DFT results

N/Cl anion-codoped Pca21 ZrO₂, N on 3.12% and Cl on 3.12% of the anion sublattice, shift-across path via Pbcm (O crosses the cation planes), homogeneous reversal, Zr₃₂O₆₀N₂Cl₂ cell, zero stress by GGA-PBEsol (remark: the same calculation in r2SCAN+rVV10 missed its lab check; real films switch at far lower fields) => intrinsic coercive field from the path's steepest slope (forward) 13.1 MV/cm, intrinsic coercive field from the path's steepest slope (backward) 12.9 MV/cm
Al- and H-doped o-HfO₂ (Pca2₁), Al on 3.12% of cation sites and H on 1.56% of anion sites, stress-free cell, one SQS of composition Hf₃₁AlO₆₃H, uniform +P to -P reversal, polar ↔ spacer layers by r²SCAN+rVV10 (remark: this method missed its lab check; another path to the same state is lower; real films switch at far lower fields) => intrinsic coercive field from the path's steepest slope (forward) 17.0 MV/cm, intrinsic coercive field from the path's steepest slope (backward) 14.4 MV/cm
vacancy-compensated Sc-doped Pca2₁ Hf₀.₂₅Zr₀.₇₅O₂, Sc on 12.5% of cation sites and vacancies on 3.12% of O sites, stress-free cell, one SQS of composition Zr₂₁Hf₇Sc₄O₆₂, uniform +P to -P reversal, polar ↔ spacer layers by r2SCAN meta-GGA (remark: the same calculation in r2SCAN+rVV10 missed its lab check; real films switch at far lower fields) => intrinsic coercive field from the path's steepest slope (forward) 6.7 MV/cm, intrinsic coercive field from the path's steepest slope (backward) 2.7 MV/cm
vacancy-compensated Pr-doped Pca2₁ HfO₂, Pr on 6.25% of cation sites and vacancies on 1.56% of O sites, stress-free cell, one SQS of composition Hf₃₀Pr₂O₆₃, uniform +P to -P reversal, polar ↔ spacer layers by r²SCAN+rVV10 (remark: this method missed its lab check; another path to the same state is lower; real films switch at far lower fields) => intrinsic coercive field from the path's steepest slope (forward) 15.6 MV/cm, intrinsic coercive field from the path's steepest slope (backward) 12.0 MV/cm
wurtzite GaN containing 16.7 at.% indium relative to total cations, (0001) layer under equibiaxial strain of -1%, one Ga₄₀In₈N₄₈ special quasi-random cell, domain-wall-free polarity inversion through the h-BN-like layered structure by r2SCAN meta-GGA (remark: the same calculation in r2SCAN+rVV10 missed its lab check; real films switch at far lower fields) => intrinsic coercive field from the path's steepest slope (forward) 46.0 MV/cm, intrinsic coercive field from the path's steepest slope (backward) 46.1 MV/cm
polar orthorhombic (Pca21) ZrO2 with Ba on 3.12% of the cation sites and Mo on 3.12% of the cation sites, stress-free, one quasi-random Zr30BaMoO64 cell, uniform polarization reversal with oxygen crossing the cation planes, through Pbcm by GGA-PBEsol (remark: the same calculation in r2SCAN+rVV10 missed its lab check; real films switch at far lower fields) => intrinsic coercive field from the path's steepest slope (forward) 13.8 MV/cm, intrinsic coercive field from the path's steepest slope (backward) 15.5 MV/cm
beryllium- and zirconium-codoped wurtzite AlN, with 16.7% and 16.7% of cation sites occupied, respectively, zero external stress, single Al₃₂Be₈Zr₈N₄₈ SQS cell, concerted ferroelectric switching via layered hexagonal geometry by GGA-PBEsol (remark: the same calculation in r2SCAN+rVV10 missed its lab check; real films switch at far lower fields) => intrinsic coercive field from the path's steepest slope (forward) 16.0 MV/cm, intrinsic coercive field from the path's steepest slope (backward) 15.4 MV/cm
vacancy-compensated Ba-doped Pca2₁ HfO₂, Ba on 6.25% of cation sites and vacancies on 3.12% of O sites, (001)-oriented film at +2% epitaxial strain, biaxial, one Hf₃₀Ba₂O₆₂ special quasirandom structure, uniform switching through the Pbcm phase, oxygen ions passing through the cation planes by DFT-LDA (remark: the same calculation in r2SCAN+rVV10 missed its lab check; real films switch at far lower fields) => intrinsic coercive field from the path's steepest slope (forward) 17.4 MV/cm, intrinsic coercive field from the path's steepest slope (backward) 17.4 MV/cm
polar orthorhombic Hf₀.₅Zr₀.₅O₂ (space group Pca2₁), (101)-oriented film at -1% epitaxial strain, biaxial, one Hf₁₆Zr₁₆O₆₄ special quasirandom structure, uniform switching through the Pbcm phase, oxygen ions passing through the cation planes by DFT-LDA (remark: the same calculation in r2SCAN+rVV10 missed its lab check; real films switch at far lower fields) => intrinsic coercive field from the path's steepest slope (forward) 15.6 MV/cm, intrinsic coercive field from the path's steepest slope (backward) 15.7 MV/cm
vacancy-compensated Be-doped Pca2₁ HfO₂, Be on 3.12% of cation sites and vacancies on 1.56% of O sites, (111) epitaxial film, biaxial strain of -2%, alloy modelled by one Hf₃₁BeO₆₃ SQS, spatially uniform switching where the spacer layers turn polar and the polar layers turn into spacers by GGA-PBEsol (remark: the same calculation in r2SCAN+rVV10 missed its lab check; real films switch at far lower fields) => intrinsic coercive field from the path's steepest slope (forward) 12.9 MV/cm, intrinsic coercive field from the path's steepest slope (backward) 20.2 MV/cm
polar orthorhombic (Pca21) HfO2 with Sc on 6.25% of the cation sites and compensating vacancies on 1.56% of the O sites, (001) film at -1% biaxial strain, one quasi-random Hf30Sc2O63 cell, uniform polarization reversal with the polar and spacer layers swapping roles by r2SCAN meta-GGA (remark: the same calculation in r2SCAN+rVV10 missed its lab check; real films switch at far lower fields) => intrinsic coercive field from the path's steepest slope (forward) 16.0 MV/cm, intrinsic coercive field from the path's steepest slope (backward) 14.7 MV/cm
polar orthorhombic ZrO₂ (space group Pca2₁), (011) film, ε_biax = +2%, homogeneous ferroelectric switching with a tetragonal intermediate structure by r²SCAN+rVV10 (remark: this method missed its lab check; real films switch at far lower fields) => intrinsic coercive field from the path's steepest slope (forward) 10.1 MV/cm, intrinsic coercive field from the path's steepest slope (backward) 10.2 MV/cm
vacancy-compensated Mg-doped Pca2₁ HfO₂, Mg on 6.25% of cation sites and vacancies on 3.12% of O sites, (111)-oriented film at 0% epitaxial strain, biaxial, one Hf₃₀Mg₂O₆₂ special quasirandom structure, uniform switching through the Pbcm phase, oxygen ions passing through the cation planes by r²SCAN+rVV10 (remark: this method missed its lab check; real films switch at far lower fields) => intrinsic coercive field from the path's steepest slope (forward) 21.8 MV/cm, intrinsic coercive field from the path's steepest slope (backward) 17.7 MV/cm
polar orthorhombic (Pca21) HfO2 with Al on 6.25% of the cation sites and Mo on 3.12% of the cation sites, stress-free, one quasi-random Hf29Al2MoO64 cell, uniform polarization reversal through the tetragonal structure by GGA-PBEsol (remark: the same calculation in r2SCAN+rVV10 missed its lab check; the tetragonal structure is distorted; real films switch at far lower fields) => intrinsic coercive field from the path's steepest slope (forward) 19.1 MV/cm, intrinsic coercive field from the path's steepest slope (backward) 11.8 MV/cm
magnesium- and vanadium-codoped wurtzite AlN, with 25% and 12.5% of cation sites occupied, respectively, zero external stress, single Al₃₀Mg₁₂V₆N₄₈ SQS cell, concerted ferroelectric switching via layered hexagonal geometry by r²SCAN+rVV10 (remark: this method missed its lab check; real films switch at far lower fields) => intrinsic coercive field from the path's steepest slope (forward) 15.5 MV/cm, intrinsic coercive field from the path's steepest slope (backward) 15.3 MV/cm
vacancy-compensated Sr-doped Pca2₁ Hf₀.₂₅Zr₀.₇₅O₂, Sr on 3.12% of cation sites and vacancies on 1.56% of O sites, stress-free cell, one SQS of composition Zr₂₄Hf₇SrO₆₃, uniform +P to -P reversal, polar ↔ spacer layers by GGA-PBEsol (remark: the same calculation in r2SCAN+rVV10 missed its lab check; real films switch at far lower fields) => intrinsic coercive field from the path's steepest slope (forward) 10.5 MV/cm, intrinsic coercive field from the path's steepest slope (backward) 8.9 MV/cm